Task: estimate the r²SCAN+rVV10 result for Hf9Mg4Li2N14 (#164).
Answer: volume 11 Å³/atom

Task: estimate the DFT-r2SCAN result for Pd2La2Ca3 (#15).
Answer: volume 31 Å³/atom

Q: What does r²SCAN+rVV10 give for Pb4HgTe5 (P3m1)?
A: The magnetic moment is 0.0 μB/atom.

Q: What does DFT-r2SCAN give for Cu2SrS2 (#139)?
A: The formation energy is -1.1 eV/atom.

In the lab, NbS2Cl2 (C2/m) shows a density of 3.45 g/cm³ (monoclinic, X-ray density).
Q: What does optB86b-vdW give for NbS2Cl2 (C2/m)?
A: The density is 3.51 g/cm³ and the energy above competing phases is -43 meV/atom.

Task: estimate the DFT-r2SCAN result for ScTm3Te6 (#12).
Answer: volume 33 Å³/atom

Task: estimate the DFT-r2SCAN result for NaHfRuH6 (F-43m).
Answer: density 6.86 g/cm³, energy above competing phases 61 meV/atom, cohesive energy 3.38 eV/atom and states at Fermi level 0.36 per eV per atom

Q: What does a model fitted to full electron-phonon transport (PBEsol, on bands fitted to HSE06's) give for kotoite-type trimagnesium diborate (carriers: electrons)?
A: The best power factor with electrons, as a mean over directions, by a model fitted to full matrix elements is 3.9 μW/(cm K²).

Task: estimate the r²SCAN+rVV10 result for BiLuSe (#129).
Answer: magnetic moment 0.0 μB/atom

Q: What does r²SCAN+rVV10 give for KAsBr4 (#52)?
A: The volume is 32 Å³/atom.

Task: estimate the DFT-r2SCAN result for AlPtSc (#62).
Answer: density 8.46 g/cm³, energy above competing phases -94 meV/atom, cohesive energy 5.67 eV/atom and states at Fermi level 0.44 per eV per atom

Measurements on Mg3(PO4)2 (P21/c) find a formation enthalpy of -3780.7 kJ/mol (298 K).
Task: estimate the DFT-r2SCAN result for Mg3(PO4)2 (tribasic magnesium phosphate) (#146).
Answer: formation energy -2.8 eV/atom